Calculated properties

amorphous InGaZnO4 of low density (5.24 g/cm³), Zn atom (bonded to 5 O; 3.58 Å from the defect) at an O vacancy (charge 0; the missing O was bonded to 1 In, 1 Ga and 2 Zn; nearest metals Ga at 1.5 Å, In at 1.9 Å, Zn at 2.4 Å, Zn at 2.5 Å and Zn at 3.6 Å)
functional: r2SCAN meta-GGA
remark: not checked against measurements; a learned potential made the glass; with the core hole its sign may differ
initial-state Zn 1s binding-energy shift (relative to its element's mean in the defect-free film): 0.06 eV
initial-state Zn 1s binding-energy shift (relative to the same atom without the defect): 0.10 eV

amorphous Ga-Zn oxide (Ga:Zn = 1:5), Zn atom (bonded to 4 O; 3.93 Å from the defect) at an O vacancy holding two H (charge +2; as one H on metal and a hydroxyl; the missing O was bonded to 4 Zn; nearest metals Zn at 2.1 Å, Zn at 2.2 Å, Zn at 2.3 Å, Zn at 2.8 Å and Zn at 3.7 Å)
functional: r2SCAN meta-GGA
remark: not checked against measurements; a learned potential made the glass; without the cell's charged background, about 0.2 eV higher per unit of positive charge; with the core hole its sign may differ
initial-state Zn 1s binding-energy shift (relative to its element's mean in the defect-free film): 0.29 eV
initial-state Zn 1s binding-energy shift (relative to the same atom without the defect): 0.05 eV